Computed values

Q: What does DFT (PBEsol) give for Mo2W3 (Fmmm, #69) (-3.6% equibiaxial strain in (100), other strain components zero)?
A: The density of electronic states g(E) within roughly 0.2 eV on either side of the Fermi level is 0.499 states/eV per atom, the total energy per atom referenced to zero strain is 101.8 meV atom⁻¹ and the average in-plane stress (tensile positive) is -31.02 GPa.

Task: estimate the PET-OMAD-S (machine-learned potential) result for NbTiN2 (C2/m, #12).
Answer: atomic volume 9.9 Å^3/atom

Task: estimate the DFT-LDA result for CdBeSi2P4 (I-4, #82).
Answer: hole effective mass (harmonic mean over directions) 0.298 m0

Task: estimate the r2SCAN meta-GGA result for InAuAsCl (P3m1, #156).
Answer: density of electronic states g(E) within roughly 0.2 eV on either side of the Fermi level 0.422 states/eV per atom